First-principles data

- orthorhombic V3Cr2 (space group Fmmm): r2SCAN-L DOS within ~0.4 eV of EF 1.222 states/eV per atom
- BaCaMo4O8 (space group Amm2), +3.6% uniaxial strain along [001], other dimensions held: HISS+SOC DOS within ~0.4 eV of EF 0.205 states/eV per atom
- monoclinic Nb4VCrC2N4 (space group Cm): r2SCAN meta-GGA DOS within ~0.4 eV of EF 0.372 states/eV per atom, max. Γ phonon freq. (computed cell) 683.9 1/cm, ΔH_mix relative to Nb2VCN2 (Amm2) and Nb2CrCN2 (Amm2) -9.476 meV atom⁻¹
- trigonal Sn2Hg4Se5Te (space group P3m1): r2SCAN meta-GGA DOS within ~0.4 eV of EF 0.166 states/eV per atom
- tetragonal LuTi2Ga4 (space group I4/mmm): r2SCAN meta-GGA DOS within ~0.4 eV of EF 0.712 states/eV per atom
- tetragonal ScBiSe (space group P4/nmm): N12 DOS within ~0.4 eV of EF 0.478 states/eV per atom
- monoclinic V2CP2 (space group C2/m): LDA (VWN) DOS within ~0.4 eV of EF 0.466 states/eV per atom
- Au3Li (space group Fmmm): mBEEF DOS within ~0.4 eV of EF 0.214 states/eV per atom
- tetragonal CoNiTe2O2 (space group P4mm): PBEsol+U+SOC DOS within ~0.4 eV of EF 0.555 states/eV per atom, max. atomic spin moment ms 2.194 μ_B, magnitude of the largest atomic orbital magnetic moment 0.138 μ_B
- tetragonal VPd2Ag (space group I4/mmm), on the lattice of VPd2Cu: DFT (PBEsol) DOS within ~0.4 eV of EF 0.747 states/eV per atom, max. Γ phonon freq. (computed cell) 291.2 1/cm, max. atomic spin moment ms 1.200 μ_B
- tetragonal La4Y4Bi3Sb (space group I4mm): HSE06 hybrid DFT DOS within ~0.4 eV of EF 0.660 states/eV per atom, ΔH_mix relative to LaYBi (P4/nmm) and LaYSb (P4/nmm) 1.168 meV atom⁻¹
- cubic Mo3Ni (space group Pm-3n): DFT-LDA DOS within ~0.4 eV of EF 1.065 states/eV per atom
- hexagonal TiNb2N3 (space group P63/mmc): HISS DOS within ~0.4 eV of EF 0.262 states/eV per atom
- Ta3NbAs4O4 (space group P1): optPBE-vdW DOS within ~0.4 eV of EF 0.405 states/eV per atom
- tetragonal La3MnN (space group P4/mmm): DFT (PBEsol) DOS within ~0.4 eV of EF 1.071 states/eV per atom, spin polarization near the Fermi level -22.43 %, max. Γ phonon freq. (computed cell) 361.4 1/cm, max. atomic spin moment ms 3.386 μ_B
- cubic Mg4Sc3Ag (space group Im-3m): r2SCAN-L DOS within ~0.4 eV of EF 0.860 states/eV per atom